Simulation summary

PBE0-D3(BJ)//ωB97X-D3(BJ) gives the exit-channel complex of the gas-phase SiBr4 + Al(C2H5)3 → SiBr3CH2CH3 + Al(C2H5)2Br ligand exchange (multiplicity = 1) (remark: not checked against measurements) an enthalpy at 298 K relative to the separated reactants of -165.1 kJ/mol.